{"formula": "α-cristobalite SiO2(101) slab with 4.9 single Si–OH groups per square nanometer of surface", "case": "reaction O-SiH(NMe2)(OH)* + H2O → O-SiH(OH)2* + HNMe2 (co-reactant's ligand exchange; following O-H* + SiH(NMe2)3 → O-SiH(NMe2)2* + HNMe2 and then O-SiH(NMe2)2* + H2O → O-SiH(NMe2)(OH)* + HNMe2; the grafted Si is bonded to one O of the surface), cell area 1.63 nm²", "xc": "rev-vdW-DF2//r2SCAN+rVV10", "remark": "r2SCAN+rVV10 missed its lab check on barriers; a higher saddle may lie on the way; the path ends above the lowest product, and the step's own rise may be far lower", "overall barrier height including desorption, max(Ej − Ei) over all states i and later states j [eV]": 0.92}